First-principles data

| Compound | Symmetry | Case | Method | Remark | Spin-spin dipolar zero-field splitting parameter D [MHz] | Magnitude of the transverse zero-field splitting from dipolar spin-spin coupling alone [MHz] |
|---|---|---|---|---|---|---|
| θ-Al2O3 | C2/m | N on O's site next to a vacancy of Al, charge -2, spin 1, on the Al site with 4 O at a mean 1.77 Å and the O site with 3 Al at a mean 1.83 Å, about Cs symmetry | DD-PBE0 on HSE06 geometries | such values missed their lab check; not corrected for spin contamination | 48807 | 431 |